Crystal & Space group & Case & Functional & Volume [Å³ per atom] \\
\hline
tetragonal TaTiGe₂As₂ & P4mm, tetragonal & - & DFT (r2SCAN) & 16.7 \\
tetragonal SnMoW & I4/mmm, tetragonal & biaxial ε_∥ = +0.5%, (001) plane & DFT (r2SCAN) & 18.8 \\
orthorhombic Au₅Ni & Cmmm, orthorhombic & - & DFT (r2SCAN) & 16.4 \\
trigonal AlSiP & P3m1, trigonal & under uniaxial strain of -3% in the [0001] direction & DFT (LDA) & 19.6 \\